DFT results

Al_Y–Al_Y in cubic yttrium(III) oxide (charge -1, spin 1/2, on the Y site with 6 O at a mean 2.28 Å and the Y site with 6 O at a mean 2.28 Å, about C1 symmetry, nucleus: Y with 6 O at 2.24 to 2.39 Å, 3.83 Å from the atom with the most spin) was studied in HSE06 (remark: hardly checked against measurements for such a metal; the orbital term is left out, and may be large; the isotropic part lacks core polarization), where its ⁸⁹Y Fermi contact coupling a_iso equals -19.8 MHz and its Y-89 axial HFCC b (A∥ = a_iso + 2b) equals -2.36 MHz.